[r²SCAN] P63mc ZnO containing 2.6×10²¹ cm⁻³ of H_O substitutional defects (6.25% of O sites), periodic array of neutral dopants, at the undoped r2SCAN lattice, site symmetry 3m (remark: not checked against measurements; another form is close in energy, and other methods may prefer it): average bond length around H = 2.014 Å, smallest interatomic separation between H and its nearest neighbors (NN) = 2.007 Å, maximum nearest-neighbor (NN) distance d_max of H = 2.037 Å, displacement of the H atom from its ideal lattice site = 0.00 Å, mean radius R1 of the replaced atom's first coordination shell in the dopant-free host = 1.973 Å, average linear lattice strain if the cell were allowed to relax = 0.175 %
[r²SCAN] hexagonal ZnO (P63mc) in which H substitutes for 2.08% of the O (dopant concentration 8.8×10²⁰ cm⁻³), periodic array of neutral dopants, at the undoped r2SCAN lattice, site symmetry 3m (remark: not checked against measurements; another form is close in energy, and other methods may prefer it): average bond length around H = 2.020 Å, displacement of the H atom from its ideal lattice site = 0.01 Å, mean radius R1 of the replaced atom's first coordination shell in the dopant-free host = 1.973 Å, average linear lattice strain if the cell were allowed to relax = 0.061 %, lattice strain Δc/c₀ at zero stress = 0.155 %, basal-plane strain upon cell relaxation = 0.013 %
[r²SCAN] H-doped β-Ga₂O₃ (C2/m, 1.11% of O sites substituted, 6.3×10²⁰ cm⁻³), periodic array of neutral dopants, site beside 3 Ga (1 of them tetrahedral), at the undoped r2SCAN lattice, site symmetry m (remark: not checked against measurements; another form is close in energy, and other methods may prefer it): average bond length around H = 2.062 Å, smallest interatomic separation between H and its nearest neighbors (NN) = 1.621 Å, maximum nearest-neighbor (NN) distance d_max of H = 2.282 Å, displacement of the H atom from its ideal lattice site = 0.22 Å, mean radius R1 of the replaced atom's first coordination shell in the dopant-free host = 1.909 Å, average linear lattice strain if the cell were allowed to relax = 0.138 %
[r²SCAN] H-doped β-Ga₂O₃ (C2/m, 2.78% of O sites substituted, 1.6×10²¹ cm⁻³), periodic array of neutral dopants, site beside 3 Ga (1 of them tetrahedral), at the undoped r2SCAN lattice, site symmetry m (remark: not checked against measurements; another form is close in energy, and other methods may prefer it): average bond length around H = 2.054 Å, smallest interatomic separation between H and its nearest neighbors (NN) = 1.617 Å, maximum nearest-neighbor (NN) distance d_max of H = 2.272 Å, displacement of the H atom from its ideal lattice site = 0.23 Å, mean radius R1 of the replaced atom's first coordination shell in the dopant-free host = 1.909 Å, average linear lattice strain if the cell were allowed to relax = 0.326 %